DFT results

Within GGA-PBEsol, the band of the rock of CH2 bonded to C and Si (mixed with the rock of CH3 bonded to C; rock of CH2 bonded to two C; one mode per cell) at the reacting site before the step O-H* + O-Si(nPr)Cl2* → (O)2Si(nPr)Cl* + HCl (earlier: Si(nPr)Cl3 binds at O-H and loses Cl as HCl) on a-SiO<sub>2</sub> (4.1 OH/nm²) (supercell cross-section 1.5 nm²) (remark: not checked against measurements; one small patch, and a learned potential made the glass) is found to have an absolute IR intensity A per cell (E-field perpendicular to the surface) of 3.9 km/mol.

Within DD-r2SCAN + one-dimensional multiphonon theory with HSE06 coupling, the Br<sub>O</sub> defect in bixbyite In<sub>2</sub>O<sub>3</sub> (Ia-3, #206) (net spin moment: 1 μB for charge +2, 0 μB for charge +1) (remark: other routes probably dominate; such values missed their lab check badly, and real capture can be far faster) is found to have an electron capture cross section by direct multiphonon emission at 300 K for the defect in charge state +2 of 2.1e-18 cm².